First-principles data

According to r2SCAN, BaCa2Mg in I4/mmm has a volume of 42.5 Å³/atom.

At the r2SCAN+U level, SrPb2CrF8 in P-1 shows an electron density of states mass of 0.65 m_e, an effective density of conduction states at 300 K of 1.3e+19 per cm³, a distance to the next conduction band of its spin of 0.52 eV, a distance to the conduction bottom of the other spin of 0.04 eV, a hole mass of 9.3 m_e and a hole density of states mass of 7.1 m_e.

According to r2SCAN, Ti3Nb3Ir2 in R32 has an interband ε2 (3 eV) of 15 and an interband ε2 (5 eV) of 13.

According to r2SCAN, Ba2ScPt4Ga3 in P-4m2 has a nearest neighbours (Pt–Ga) of 2.55 Å, a nearest neighbours (Sc–Pt) of 2.69 Å and a nearest neighbours (Ba–Ga) of 3.41 Å.